Calculated properties

Q: What does r2SCAN+rVV10 give for the reaction SiH3(NiPr2) → SiH3* + NiPr2* (dissociative adsorption) on clean TiO2(110) surface of rutile (1.15 nm² cell) (remark: sensitive to the slab's thickness)?
A: The TS distance between the Si and O atoms that become bonded is 1.82 angstrom, the TS distance between the N and Ti atoms that become bonded is 2.14 angstrom, the d(Si–N) at the TS (bond cleaved) is 2.15 angstrom and the lower bound on ν‡ (imaginary mode, absolute value) is 221 cm⁻¹.